First-principles data

Q: What does SevenNet-l3i5 (machine-learned potential) give for rhombohedral MgPd₆Ga₈ in R3̄?
A: The E_f is -0.57 eV/atom.

Task: estimate the HSEsol+SOC result for the orthorhombic Ni₃Cu₂Ga(100) surface in Cmmm (7.3 Å thick layer) (remark: doubtful: it includes the strain energy of another functional's geometry).
Answer: surface formation energy 2.02 J m-2

Q: What does DFT-PBEsol give for a substitutional Si impurity at the N site (next to 1 Al and 3 Ga) in orthorhombic Ga₃AlN₄ in Pmm2 (1/16 substitution)?
A: The ΔE_sub is 5.92 eV.

Task: estimate the PET-OMat-S (machine-learned potential) result for a substitutional Ge impurity at the Al site in trigonal NbWAlC in P3̄m1 (1/8 substitution).
Answer: ΔE_sub 0.34 eV

Task: estimate the DFT-PBEsol result for the hexagonal Hf₄GaSnN₂(112̄0) surface in P6̄m2 (4.8 Å thick layer).
Answer: surface formation energy 1.90 J m-2

Q: What does DFT-r2SCAN give for a (100) film of Ca2CuFeO3S (about 8 Å thick, with Mn for the outermost Fe)?
A: The ionisation energy is 3.71 eV.

Q: What does DFT-PBEsol give for a substitutional In impurity at the B site in cubic BN (1/27 substitution)?
A: The ΔE_sub is 10.14 eV.

Q: What does DFT-r2SCAN give for the trigonal CaBi₂O₆(112̄0) surface in P3̄1m (11.1 Å thick layer)?
A: The conduction band minimum below the vacuum level is 6.28 eV.

Task: estimate the OFR2 result for a substitutional Te impurity at the Cd site in monteponite (CdO) (25% Te-doped).
Answer: DOS near E_F (about ±0.4 eV) 0.317 states/eV per atom

Q: What does PET-OMat-S (machine-learned potential) give for a substitutional As impurity at the S site in tetragonal Be₂SSe in P4̄m2 (1/16 substitution)?
A: The ΔE_sub is 2.52 eV.

Task: estimate the r2SCAN+rVV10 result for a substitutional vanadium impurity at the Al site in 2H-AgAlO₂ (1/8 substitution).
Answer: total magnetization of the cell 2 μ_B and largest atomic spin magnetic moment 1.605 μ_B

Task: estimate the DFT-r2SCAN result for the (110) surface of Fe2AlSi in P4/mmm (15.7 Å film).
Answer: surface formation energy 1.90 J m-2

Task: estimate the r2SCAN+SOC result for Pb substituting for In in Ti4AuInC2 in P-6m2 (1 in 4).
Answer: ΔE_sub 0.30 eV

Q: What does HSE12s give for the trigonal MgZn₂O₃(101̄0) surface in P3̄m1 (5.2 Å thick layer)?
A: The conduction band minimum below the vacuum level is 4.48 eV.

Q: What does PET-OMat-S (machine-learned potential) give for orthorhombic Rb₂Cu₂HfTe₄ in C222?
A: The E_f is -0.73 eV/atom.

Q: What does DFT (LDA) give for the tetragonal Zr₂TiNi(110) surface in P4mm (6.5 Å thick layer)?
A: The WF is 3.94 eV.

Q: What does MACE-MPA-0 (machine-learned potential) give for CsLiSeO4 in F-43m?
A: The E_f is -1.55 eV/atom.

Task: estimate the PET-OMat-S (machine-learned potential) result for the hexagonal Ta₃S₄(0001) surface in P6₃/m (6.6 Å thick layer).
Answer: surface formation energy 0.95 J m-2

Q: What does HSE03 give for the monoclinic HgZn₂Se₃(010) surface in Cc (12.3 Å thick layer)?
A: The conduction band minimum below the vacuum level is 4.23 eV.

Task: estimate the DFT-HSE06 result for the (100) surface of RbNa2AuO2 in Pnnm (11.2 Å film).
Answer: calculated E_g 2.32 eV

Q: What does DFT-PBEsol give for a substitutional Nb impurity at the Co site in C15 TiCo₂ (1/16 substitution)?
A: The DOS near E_F (about ±0.4 eV) is 1.372 states/eV per atom.

Q: What does DFT-r2SCAN give for orthorhombic SnSb₃ in Pmm2 (remark: doubtful: the cell may not be fully relaxed)?
A: The DOS near E_F (about ±0.4 eV) is 0.453 states/eV per atom.

Q: What does DFT-HSE06 give for trigonal HfZrO₂ in P321?
A: The E_f is -2.72 eV/atom.

Task: estimate the DFT-r2SCAN result for Rb2VMnF6 in Fm-3m.
Answer: lattice constant a 8.402 Å